| crystal | space group | theory | average DOS within approximately ±0.2 eV of the Fermi level [states/eV per atom] |
|---|---|---|---|
| Cu₂Zn₄GeSi | P6̄m2 | r2SCAN meta-GGA | 0.305 |
| HfVPd₂Si₄ | P4/mmm | r2SCAN meta-GGA | 0.494 |